Calculated properties

Compound; Symmetry; Case; Method; P off-site displacement [Å]
Ru; P6₃/mmc; O-P pair (interstitial O and P on Ru's site), 96-site supercell, 1.67 Å apart, sharing no host neighbours, O beside 4 Ru; r2SCAN; 0.62